At the GGA-PBE level, substitutional Ge on the P site (site 3 of 3) in Ga2PAs in C2 (1 out of 9) shows a lattice parameter a of 5.622 Å, a b lattice parameter of 17.00 Å, a unit-cell edge length c of 5.626 Å, a mean dopant–neighbour distance over the 4 closest atoms of 2.450 Å and a relative change in mean atomic volume of 0.832 %.